DFT results

With LAK on r2SCAN geometries, we obtain for an O atom (bonded to 1 In, 1 Ga and 1 Zn at 1.87 to 2.06 Å) in a-InGaZnO4 obtained at a quenching rate of 3 K ps⁻¹ (sample 3, generated by quenching, no defect introduced) (remark: such values missed their lab check; a learned potential made the glass) a nuclear quadrupole coupling constant C_Q of ¹⁷O of 4.02 MHz.